Calculated properties

Crystal	Symmetry	Theory	Orbital-resolved DOS at EF for Ca 3d (eV⁻¹ per Ca atom)	Orbital-resolved DOS at EF for Pd 4d (eV⁻¹ per Pd atom)	Orbital-resolved DOS at EF for Pt 5d (eV⁻¹ per Pt atom)
CaPd6Pt6	Immm	r2SCAN	0.10	0.99	1.13